calcium ruthenium oxide Ca2Ru3O8 in #12, ion: O, by: vacancy, directions: 1 | a learned potential (on structures that it relaxed and DFT didn't) | MLIP migration energy for vacancy-mediated O diffusion along the most favorable pathway: 1.10 eV
MgSb2O6 in #136, ion: O, by: vacancy, directions: 1 | a learned potential (on structures that it relaxed and DFT didn't) | MLIP migration energy for vacancy-mediated O diffusion along the most favorable pathway: 1.10 eV
smirnite (Bi2O2(TeO3)), ion: O, by: vacancy, directions: 1 | a learned potential (on structures that it relaxed and DFT didn't) | MLIP migration energy for vacancy-mediated O diffusion along the most favorable pathway: 0.36 eV
Li2FeScO4 in I-4m2, ion: O, by: vacancy, directions: 1 | a learned potential (on structures that it relaxed and DFT didn't) | MLIP migration energy for vacancy-mediated O diffusion along the most favorable pathway: 1.17 eV
orthorhombic Ni4Nb2O9 in #60, ion: O, by: vacancy, directions: 1 | a learned potential (on structures that it relaxed and DFT didn't) | MLIP migration energy for vacancy-mediated O diffusion along the most favorable pathway: 1.79 eV
Ruddlesden-Popper Ba2SnO4 in I4/mmm, ion: O, by: vacancy, directions: 1 | a learned potential (on structures that it relaxed and DFT didn't) | MLIP migration energy for vacancy-mediated O diffusion along the most favorable pathway: 0.52 eV
lead niobium oxide PbNb2O6 in #15, ion: O, by: vacancy, directions: 1 | a learned potential (on structures that it relaxed and DFT didn't) | MLIP migration energy for vacancy-mediated O diffusion along the most favorable pathway: 0.65 eV